formula, space group, system, method, remark, result
vanadium adatom on freestanding polycrystalline-type graphene with a 21.8° tilt grain boundary of pentagon-heptagon (5-7) dislocations, -, at its final position after adsorption, r2SCAN+rVV10, this method missed its lab check, perpendicular distance from the mid-plane of the sheet 1.53 Å
lone zinc atom on a free-standing one-layer h-BN membrane with a 21.8° pentagon/heptagon tilt grain boundary of the N-N bonded type, -, -, RPBE on r2SCAN+rVV10 geometries, not checked against measurements, "Eb(top→bottom) through the sheet, referenced to the landing site 3.16 eV; penetration barrier from below, relative to the landing site 3.16 eV"
"methylated amorphous SiO2 as a model for SiOCH, with 2.8 Si–CH3 nm⁻² and 1.4 OH nm⁻²", -, "reaction O-H* + Ru(tmm)(CO)3 → O-Ru(CO)3(tmm·H)* (Ru(tmm)(CO)3 = tricarbonyl(trimethylenemethane)ruthenium) at a full inhibitor layer of butyltrihydroxysilane (bound by Si(nBu)(OH)3 → SiC4H11O3* + H*; 2.8 per nm²), lateral cell area: 1.45 nm²", rev-vdW-DF2//r2SCAN+rVV10, not checked against measurements; one patch of a glass that a learned potential made; the slab may have a lower form, ΔE_rxn (separated reactants → adsorbed products) 1.10 eV
unsupported (001) nanosheet comprising 6 cationic layers of orthorhombic Pca21-ZrO2, -, "polar axis c, 1×2 cell, with 2 × (OH⁻ added on the positive face and H⁺ added on the negative face), doped with 2 N for O and 1 O vacancy per 53 Å² cell, dopants in the outermost cation layer at the polarization's negative face", r2SCAN+rVV10, not checked against measurements; sensitive to the arrangement of H; the k-mesh can miss a band edge, ionization energy at the positive polar face 6.38 eV; ionization energy (IE) at the face with negative polarization charge 6.54 eV; E_vac − E_CBM at the positive polar face 2.66 eV; electron affinity (negative polarization face) 2.83 eV; theoretical band-gap energy (counting any surface states) 3.72 eV
c-[C(CH(CH2)2)CCHC(CH3)(O)CCH]* → c-[C(CH(CH)(CH2))CCHC(CH3)(O)CCH]* + H* on Ru(10-15), -, -, RPBE//rev-vdW-DF2, not checked against measurements, ΔEr (each adsorbed species calculated separately) -0.38 eV
amorphous InGaZnO_x (In/Ga/Zn molar ratio 4/1/1), -, "O atom (bonded to 2 In and 1 Ga; 2.95 Å from the defect) at interstitial H (charge -1; as a hydroxyl; nearest metals In at 2.3 Å, Zn at 2.4 Å, In at 2.6 Å, In at 2.7 Å and In at 3.4 Å)", r²SCAN, "such values missed their lab check; a learned potential made the glass; it may ionize in a larger cell; metals trap two of the electrons, and in HSE06 such forms are almost never as stable as charge +1; includes a lasting rearrangement of the glass", NQCC C_Q for ¹⁷O 3.54 MHz; quadrupole asymmetry parameter η 0.35
Si3N4 on the polar faces of Al0.25Ga0.75N, -, N atom (bonded to 1 Si at 1.90 Å and 3 Ga at 1.97 to 2.12 Å; 5.1 Å from the defect's centre; 0.6 Å into the Al0.25Ga0.75N from the interface at the N face (000-1) of Al0.25Ga0.75N) at an N vacancy (charge +1; 1.4 Å into the amorphous Si3N4 from the interface at the N face (000-1) of Al0.25Ga0.75N) in a stack, PBEsol ΔSCF on HSE06 geometries, atoms' shifts narrowly missed their lab check; one small model of the interface; atoms move off their sites, "N 1s BE shift vs. the same atom without the defect 1.58 eV; N 1s ΔBE, initial-state part (with defect minus without, same atom) 1.66 eV; final-state component of the N 1s CLS vs. the same atom in the defect-free cell -0.08 eV"
gaseous InCl2(OtBu), -, -, PBE0-D3(BJ), -, "shortest In–Cl bond distance between the central atom and a ligand 2.300 Å; d_max(In-Cl), center to ligand 2.313 Å; In-O bond length (central atom to ligand) 1.958 Å; partial charge on the central In from IAO population analysis 1.12 e; Bader partial charge on the In centre 1.69 e"
gas-phase dissociative ionization e⁻ + SeMe(SH) → Se(SH)⁺ + CH3 + 2 e⁻, -, -, r2SCAN-D4//ωB97X-D3(BJ), not checked against measurements; a ground state's spin is unsure, thermodynamic threshold (T = 0 K) 11.18 eV
MoO(N(CH3)2)/Mo(110), -, -, rev-vdW-DF2, this method missed its lab check, "E_form (ref. Mo(s), CH4(g), NH3(g), H2O(g), H2(g)) -0.09 eV"
H at the coincidence interface of Cu(111) with Si-terminated 3C-SiC(111), -, "one solute atom per 0.72 nm², matched at 13:9 surface cells, rotated by 13.9°, SiC strained by -1.4% and -1.4%", r²SCAN, "this method missed its lab check; an idealized interface, with no sites tried inside the SiC; the conductor would break within itself first", "effect of solute on work of separation, per solute atom, Rice-Wang (positive = cohesion-enhancing, negative = embrittling), Cu-side fracture surface carrying the solute -0.61 eV; areal change in interface separation energy caused by the solute, solute left on the Cu surface -0.14 J/m2"
η2-CuAl, C2/m, "r2SCAN structure, axes b < c < a", HSE06 + Boltzmann transport with a constant mean free path, the same calculation in r2SCAN missed its lab check, direction-averaged ordinary low-field Hall coefficient RH at 295 K (negative for electrons) 1.46 ×10⁻¹⁰ m³/C